| Formula | Case | Functional | Remark | Result |
|---|---|---|---|---|
| amorphous InGaZnO4 with 6.9 OH/nm² | band of the O-H stretch of hydrogen-bonded OH bonded to Ga (one mode per cell) at the reacting site before the step O-ZrCl3* + H2O → O-ZrCl2(OH)* + HCl (earlier: ZrCl4 binds at O-H and loses Cl as HCl), slab model with a cell area of 1.2 nm² | r²SCAN+rVV10 | one small patch, and a learned potential made the glass; other bonds also changed, which the equation doesn't show | mean bond distance of the stretching bonds 0.970 angstrom; Cartesian interatomic force constant along the bond 46.2 eV/Å²; H···O hydrogen bond distance 2.07 angstrom |
| Ge(100)-(2×1) with coadsorbed SH and H (one pair per dimer, all SH along one edge of the dimer row) | band of the Mo-S stretch of S bonded to Ge and Mo (one mode per cell) at the reacting site after the step S-H* + MoO2Cl2 → S-MoO2Cl* + HCl, slab model with a cell area of 1.3 nm² | r²SCAN+rVV10 | the product may have lower forms | mean bond distance of the stretching bonds 2.262 angstrom; Cartesian interatomic force constant along the bond 15.1 eV/Å² |